DFT results

Calculations on trigonal Hf1 S6 Sn1 Zr1 (P3m1) with vdW-DF-cx (remark: doubtful: it includes the strain energy of another functional's geometry) yield an E<sub>form</sub> of -1.47 eV per atom. With revPBE, we obtain for A15 Mo<sub>3</sub>Ga (Pm-3n) (uniaxial strain ε = +1.5% along [001]) a mean density of states in a window of roughly ±0.2 eV centred on E<sub>F</sub> of 0.456 states/eV per atom. With r²SCAN, we obtain for orthorhombic C4 Ge1 Si5 (Imm2) (uniaxial strain ε = -2% along [010]) an a-axis length of 3.159 Å, a b-axis length of 16.10 Å, a lattice parameter c of 4.633 Å, a ρ<sub>calc</sub> of 3.680 g/cc, an average nearest-neighbor distance ⟨d<sub>NN</sub>⟩ of 1.934 Å and a min. Si–1NN distance of 1.883 Å. With GGA-PBE, we obtain for cubic Mg1 Sr1 (Pm-3m) (same cell size and shape as SrHg) a bulk modulus B<sub>0</sub> of 30 GPa. With rigid-ion Morse (force field), we obtain for cubic SrTiO3 (Pm-3m) (+1.2% uniaxial strain along [111]) an E(ε) − E(0) of 1.617 meV atom⁻¹ and a longitudinal stress in uniaxial tension (+) or compression (−) of 3.568 GPa. With GGA-PBEsol, we obtain for trigonal Al1 Ga1 N2 (P3m1) a conduction-band effective mass of 0.23 m0. With PBE+D3(BJ), we obtain for hexagonal Al1 B5 N6 (P-62m) (+4.5% (0001) biaxial strain) a mean atomic volume of 10.3 Å³/atom. Calculations on a 2D form of Al2 S1 Se1 (+3% equibiaxial in-plane strain) with PET-OMat-S (machine-learned potential) yield a lowest ω<sub>opt</sub>(Γ) (< 0 if imaginary) of 52.58 cm^-1.